Crystal & Symmetry & Functional & Remark & ΔE$_{mix}$ vs. C2/m Hf$_{2}$TiS$_{2}$Se$_{4}$ and C2/m Zr$_{2}$TiS$_{2}$Se$_{4}$ [meV per atom] \\
\hline
TiZrHfS2Se4 & Cm, no. 8 & PET-OMAD-S (machine-learned potential) & doubtful: it includes the strain energy of another functional's geometry & -0.029 \\